Crystal & Symmetry & Case & Functional & Remark & Q_eff ∥ a (300 °C, Al antisite-vacancy pair, formation + migration) [eV] & Effective activation energy for divacancy-mediated diffusion along the a axis at 300 °C (formation + migration) [eV] \\
\hline
orthorhombic HfAl & Cmcm, No. 63 & Hf excess of 0.2 at.% & RPBE + dilute-defect thermodynamics & the same calculation in r2SCAN missed its lab check on diffusion in compounds; a lower path may exist & 7.07 & 4.87 \\